Simulation summary

Task: estimate the RPBE ΔSCF on r2SCAN+rVV10 geometries result for a surface Ru atom (bonded to 6 Al and 4 Ru, and to Si and Cl of the adsorbate; 0.2 Å above the adsorbate-free surface's top heavy atom) beside reacted SiMe3Cl (split into C2H6Si (on Ru), CH3 (on Ru) and Cl (on Al and Ru)) on bare RuAl(110) (coverage 1.00 per nm²) (remark: its lab check passed, but had no case like this; other products may be lower).
Answer: ΔBE(Ru 3d5/2) vs. the substrate peak 0.27 eV